Calculated properties

| Crystal | Space group | Case | Theory | Result |
|---|---|---|---|---|
| Be5Pt | F-43m | -1.2% biaxial strain in the (001) plane | MS2 | average volume per atom 8.6 A^3/atom |
| TaRuGe | P-6m2 | - | PET-MAD-S 1.6 (machine-learned potential) | elastic stiffness coefficient c44 29.14 GPa; polycrystalline Poisson's ratio ν (Hill average) 0.382; polycrystalline longitudinal elastic wave velocity v_l 4.518 km/s; isotropic aggregate V_S 1.973 km/s; Debye temperature from elastic constants 267.4 K |